Calculated properties

Within DFT-r2SCAN, Sr₅CoP₄ [#36] is found to have a heat of formation of -1.08 eV per atom. Nb₅Fe₄Pd [#12] was studied in DFT-r2SCAN, where its maximum magnetic moment on an individual atom equals 2.78 μB, its magnetisation μ0M equals 0.49 T, its magnitude of the spin polarization at the Fermi level equals 3 % and its energetic preference for ferromagnetism over the lowest-lying alternative ordering equals -7 meV per magnetic atom. Pt₃AlO₂(101̄0) surface [#164] was studied in DFT-r2SCAN, where its vacuum work function equals 5.28 eV. LiMoO2 [Fd-3m] was studied in r2SCAN+U, where its net magnetization equals 0.00 Bohr magnetons per atom. Within DFT-HSE06, Cr(OH)Cl₂ [#70] is found to have a HSE06 mean altermagnetic band splitting of 0.044 eV. Within DFT-r2SCAN, CuScO [#143] is found to have a volumetric mass density of 5.24 g/cm3, an energy relative to competing phases of 109 meV/atom, a cohesive energy (E_coh) of 5.72 eV per atom and a density of states at the Fermi level of 0.29 per eV per atom. BaCu₃PSe₅ [#1] was studied in DFT-r2SCAN, where its heat of formation equals -0.65 eV per atom. YScTiO₅ [#55] was studied in DFT-r2SCAN, where its V/N equals 12.0 Å^3/atom. BaZnW2Te6 [P-1] was studied in DFT-r2SCAN, where its V/N equals 31.6 Å^3/atom. Within r2SCAN+rVV10, monoclinic N₂O₄(211̄) surface is found to have a surface formation energy of 0.15 J/m². alpha-AlF₃ [#167] was studied in diffusion Monte Carlo on cohesion (with LDA's fixed nodes, against r2SCAN), where its cohesive energy correction ΔE_coh from diffusion quantum Monte Carlo equals 0.06 eV per atom. Within DFT-r2SCAN, Ni₃Mo₅N₈ [#194] is found to have a volumetric mass density of 8.24 g/cm3, an energy relative to competing phases of 91 meV/atom, a cohesive energy (E_coh) of 5.35 eV per atom and a density of states at the Fermi level of 0.32 per eV per atom. Within r2SCAN+U, Sr₆BiFe(BO₃)₆ [#148] (remark: the magnetic order is undecided) is found to have a maximum magnetic moment on an individual atom of 4.05 μB, a magnetisation μ0M of 0.15 T and an energetic preference for ferromagnetism over the lowest-lying alternative ordering of 0.0 meV per magnetic atom. Within HSE06 fit to orders, Monte Carlo, K2Fe2TiO6 [C2221] (couplings: orders-hse06, transition: Néel, kelvin: 300) (remark: classical, and 590 K with the quantum factor) is found to have a Néel point from a fit to magnetic orders with the HSE06 hybrid functional of 422 K. Within DFT-r2SCAN, HfTi₂Ni₉(101̄0) surface [#194] (ISPIN = 1) is found to have a vacuum work function of 4.94 eV. Within DFT-HSE06, AuF₄ [#14] is found to have a calculated Eg (direct) of 1.76 eV. Cr₂GaGe [#63] was studied in DFT-r2SCAN, where its V/N equals 15.3 Å^3/atom. Within DFT-r2SCAN, VW [#221] is found to have a modulus of rigidity of 60.8 GPa and a Young's modulus of 169 GPa. VRu₃Si₂ [#63] (double counting: fixed, bands: r2scan, kelvin: 600) was studied in r2SCAN+DMFT at 600 K with a fixed double counting, where its relative DMFT spectral weight of the magnetic ions at the poorer gap edge (taken as 0 for no gap or a gap set by a wide band) equals 0.00 %. Within G₀W₀@r2SCAN, (NH4)2Rb3Al4TaF22 [P1] (start: r²SCAN) is found to have a min. Eg^dir (G0W0, r2SCAN start) of 10.03 eV and a difference between the direct and fundamental band gaps (G0W0 from r2SCAN) of 0.00 eV. Within DFT-r2SCAN, Pd₃S₂(011̄2) surface [#155] is found to have a surface formation energy of 0.62 J/m². V₈Ru₁₆ZnGe₇ [#225] (double counting: fixed, bands: r2scan, kelvin: 600) was studied in r2SCAN+DMFT at 600 K with a fixed double counting, paramagnetic, where its calculated paramagnetic-phase band gap from dynamical mean-field theory equals 0.0 eV, its DMFT long-time local moment along one axis in the paramagnetic state, maximum over sites equals 0.56 μB and its highest DMFT-calculated instantaneous local moment along the quantization axis equals 1.84 μB. Within r2SCAN+rVV10, Cs₈MoAs₁₄O₄(112̄) surface [#5] is found to have a surface formation energy of 0.24 J/m². Within DFT-r2SCAN, ZrNbSi(201) surface [#62] is found to have a surface formation energy of 2.46 J/m².